With PBE+D3(BJ), we obtain for In₂Ga₂Se₃Te (Cm, #8) ((100) biaxial strain, ε = +3%) a longest Se bond length in the first coordination shell of 2.719 Å and an εzz (z normal to the (100) plane) of -2.298 %.

Calculations on BiSb3Se4Te2 (Pm) (-3% biaxial strain in the (001) plane) with PBE+D3(BJ) yield a longest Se bond length in the first coordination shell of 2.905 Å and an εzz (z normal to the (001) plane) of 3.371 %.

Calculations on ZnCdIn4Se8 (C2) (+0.5% uniaxial strain along [001]) with DFT (r2SCAN) yield a longest Se bond length in the first coordination shell of 2.654 Å and a mean ε_trans of -0.128 %.

With DFT (r2SCAN), we obtain for Pb₂SiSe₄ (P2₁/c, #14) ([001] axis strained uniaxially by +2%) a longest Se bond length in the first coordination shell of 2.291 Å and a mean ε_trans of -0.708 %.

With rev-vdW-DF2, we obtain for MoSeTe (Pm, #6) ((001) biaxial strain, ε = +0.8%) a longest Se bond length in the first coordination shell of 2.575 Å and an εzz (z normal to the (001) plane) of -0.417 %.

Calculations on manganese monoselenide (MnSe) (Pmc2₁, #26) ([100] axis strained uniaxially by -1%) with DFT (LDA) yield a longest Se bond length in the first coordination shell of 2.415 Å and a mean ε_trans of 0.370 %.

Calculations on CdZn₂SeTe₂ (Cm, #8) ((010) biaxial strain, ε = +1.2%) with DFT (r2SCAN) yield a longest Se bond length in the first coordination shell of 2.682 Å and an εzz (z normal to the (010) plane) of -0.896 %.

With DFT-PBE, we obtain for Ag8SnSe6 (Pmn21) (+3% biaxial strain in the (001) plane) a longest Se bond length in the first coordination shell of 2.955 Å and an εzz (z normal to the (001) plane) of -4.074 %.

With DFT (r2SCAN), we obtain for GeSb₂SeTe₃ (Imm2, #44) (under 3 GPa) a longest Se bond length in the first coordination shell of 2.437 Å and a change in cell volume of -8.043 %.

Calculations on PbCd2SeTe2 (Imm2) (at 4 GPa) with DFT (r2SCAN) yield a longest Se bond length in the first coordination shell of 2.871 Å and a change in cell volume of -8.427 %.

Calculations on WMoTeSe3 (P1) with r2SCAN+rVV10 yield a longest Se bond length in the first coordination shell of 2.542 Å.

With PBE+D3(BJ), we obtain for MoSSe (Cm, #8) (under 0.5 GPa) a longest Se bond length in the first coordination shell of 2.528 Å and a change in cell volume of -0.998 %.

Calculations on ordered In₀.₇₅Ga₀.₂₅Se (Pm, #6) ([100] axis strained uniaxially by -2.4%) with PBE+D3(BJ) yield a longest Se bond length in the first coordination shell of 2.661 Å and a mean ε_trans of 0.658 %.

With DFT (r2SCAN), we obtain for ordered GeSe₀.₂₅Te₀.₇₅ (C2/m, #12) (under 4 GPa) a longest Se bond length in the first coordination shell of 2.807 Å and a change in cell volume of -6.259 %.

Calculations on ordered InSe₀.₂₅S₀.₇₅ (P1, #1) ((001) biaxial strain, ε = -1.5%) with r2SCAN+D3(BJ) yield a longest Se bond length in the first coordination shell of 2.684 Å and an εzz (z normal to the (001) plane) of 0.597 %.

With DFT-PBE, we obtain for Hg₃ZnCdSeTe₄ (Cm, #8) ((010) biaxial strain, ε = +2.4%) a longest Se bond length in the first coordination shell of 2.779 Å and an εzz (z normal to the (010) plane) of -1.832 %.